First-principles data

Ta₂MoC₃ (space group P6₃/mmc) / r2SCAN / density ρ: 12.64 g/cm³ / formation energy with respect to competing phases: 68 meV per atom / E_coh per atom: 7.84 eV atom⁻¹ / electronic density of states at the Fermi level N(EF): 0.27 per eV per atom
defect chalcopyrite ZnGa₂S₄ / r2SCAN / density ρ: 3.77 g/cm³ / formation energy with respect to competing phases: -30 meV per atom / E_coh per atom: 3.60 eV atom⁻¹ [observed: density 3.8 g/cm³ (defect chalcopyrite, structure uncertain)]
KReO₄(CO₂) (space group C2) / r2SCAN / density ρ: 2.90 g/cm³ / E_coh per atom: 5.40 eV atom⁻¹
BaPt4Ge12 (space group Im-3) / PBE / density ρ: 8.73 g/cm³ / formation energy with respect to competing phases: -1 meV per atom / E_coh per atom: 4.42 eV atom⁻¹ / electronic density of states at the Fermi level N(EF): 0.51 per eV per atom
Cs₂PdC₂ (space group P3̄m1) / r2SCAN / density ρ: 4.46 g/cm³ / formation energy with respect to competing phases: 0 meV per atom / E_coh per atom: 4.19 eV atom⁻¹
PdCuZn (space group Cmcm) / r2SCAN / density ρ: 9.88 g/cm³ / E_coh per atom: 3.49 eV atom⁻¹ / electronic density of states at the Fermi level N(EF): 0.255 per eV per atom
TlSbS₂ (space group C2/c) / optB86b-vdW / density ρ: 5.94 g/cm³ [observed: TlSbS2 (weissbergite, P-1): density 6.1 g/cm³ (X-ray)]
HfZnP₂ (space group P3m1) / r2SCAN / density ρ: 6.53 g/cm³ / formation energy with respect to competing phases: 108 meV per atom / E_coh per atom: 4.41 eV atom⁻¹ / electronic density of states at the Fermi level N(EF): 0.07 per eV per atom
MgNiPdSn (space group F4̄3m) / r2SCAN / density ρ: 8.21 g/cm³ / formation energy with respect to competing phases: 56 meV per atom / E_coh per atom: 3.85 eV atom⁻¹ / electronic density of states at the Fermi level N(EF): 0.42 per eV per atom
TlCuBe₂Te₄ (space group Pc) / r2SCAN / density ρ: 6.21 g/cm³ / formation energy with respect to competing phases: 42 meV per atom / E_coh per atom: 3.12 eV atom⁻¹
KTlBi₂S₄ (space group P2/m) / r2SCAN / density ρ: 6.00 g/cm³ / formation energy with respect to competing phases: -1 meV per atom / E_coh per atom: 3.13 eV atom⁻¹
NaGaTe2 (space group Pna21) / r2SCAN+rVV10 / density ρ: 4.61 g/cm³ / E_coh per atom: 2.97 eV atom⁻¹
KBe₄GeAs₂ (space group P4mm) / r2SCAN / density ρ: 3.57 g/cm³ / E_coh per atom: 3.35 eV atom⁻¹ / electronic density of states at the Fermi level N(EF): 0.096 per eV per atom
Hf2AsTe4Br (space group Pmm2) / rev-vdW-DF2 / density ρ: 7.67 g/cm³ / electronic density of states at the Fermi level N(EF): 0.348 per eV per atom
ThAsF (space group P4/nmm) / r2SCAN / density ρ: 9.06 g/cm³ / formation energy with respect to competing phases: 110 meV per atom / E_coh per atom: 5.86 eV atom⁻¹ / electronic density of states at the Fermi level N(EF): 0.05 per eV per atom
CsSeCN (space group Pnma) / r2SCAN+rVV10 / density ρ: 3.66 g/cm³ / formation energy with respect to competing phases: 125 meV per atom / E_coh per atom: 4.47 eV atom⁻¹
ZrCu₂Zn (space group Fm3̄m) / PBEsol / density ρ: 8.21 g/cm³ / electronic density of states at the Fermi level N(EF): 0.32 per eV per atom
NaHSe (space group R3m) / r2SCAN+rVV10 / density ρ: 3.02 g/cm³ / formation energy with respect to competing phases: -44 meV per atom / E_coh per atom: 2.76 eV atom⁻¹
BaHfS₃ (space group P6₃mc) / r2SCAN / density ρ: 5.33 g/cm³ / formation energy with respect to competing phases: 60 meV per atom / E_coh per atom: 5.53 eV atom⁻¹
HfAl4C4 (space group P-3m1) / r2SCAN / density ρ: 5.29 g/cm³ / formation energy with respect to competing phases: 12 meV per atom / E_coh per atom: 6.09 eV atom⁻¹ / electronic density of states at the Fermi level N(EF): 0.12 per eV per atom
RbInO₂ (space group I4̄2d) / r2SCAN / density ρ: 5.01 g/cm³ / E_coh per atom: 3.89 eV atom⁻¹
Li₉Hg (space group R3̄m) / PBEsol / density ρ: 2.36 g/cm³ / electronic density of states at the Fermi level N(EF): 0.50 per eV per atom
LaTcGe (space group P4/nmm) / r2SCAN / density ρ: 7.55 g/cm³ / formation energy with respect to competing phases: 124 meV per atom / E_coh per atom: 5.24 eV atom⁻¹ / electronic density of states at the Fermi level N(EF): 0.47 per eV per atom
NaCuS (space group Cmcm) / r2SCAN+rVV10 / density ρ: 3.11 g/cm³ / formation energy with respect to competing phases: 96 meV per atom / E_coh per atom: 3.49 eV atom⁻¹
Cu₂ZnGeTe₄ (space group Pmm2) / r2SCAN+rVV10 / density ρ: 5.99 g/cm³ / formation energy with respect to competing phases: 32 meV per atom / E_coh per atom: 3.19 eV atom⁻¹ / electronic density of states at the Fermi level N(EF): 0.13 per eV per atom [observed: Cu2ZnGeTe4 (stannite, I-42m): density 6.067 g/cm³ (300 K, X-ray)]
Zr₄C₃O (space group R3̄m) / r2SCAN / density ρ: 6.70 g/cm³ / formation energy with respect to competing phases: 43 meV per atom / E_coh per atom: 7.55 eV atom⁻¹ / electronic density of states at the Fermi level N(EF): 0.35 per eV per atom
TmOBr (space group R3̄m) / vdW-DF-cx / density ρ: 7.38 g/cm³ / formation energy with respect to competing phases: 6 meV per atom
BaAuTl3 (space group I4mm) / r2SCAN / density ρ: 10.36 g/cm³ / formation energy with respect to competing phases: 4 meV per atom / E_coh per atom: 2.75 eV atom⁻¹ / electronic density of states at the Fermi level N(EF): 0.52 per eV per atom
La₄Ti₃O₁₂ (space group R3̄) / r2SCAN / density ρ: 6.32 g/cm³ / formation energy with respect to competing phases: 9 meV per atom / E_coh per atom: 7.01 eV atom⁻¹
K₂TeI₄ (space group P4/mmm) / r2SCAN+rVV10 / density ρ: 3.89 g/cm³ / formation energy with respect to competing phases: 50 meV per atom / E_coh per atom: 2.44 eV atom⁻¹
Rb₂WS₄ (space group Pnma) / r2SCAN+rVV10 / density ρ: 3.85 g/cm³ / formation energy with respect to competing phases: -117 meV per atom / E_coh per atom: 4.36 eV atom⁻¹
Hg₂Ta₂O₇ (space group Imma) / r2SCAN / density ρ: 10.08 g/cm³ / formation energy with respect to competing phases: 37 meV per atom / E_coh per atom: 5.45 eV atom⁻¹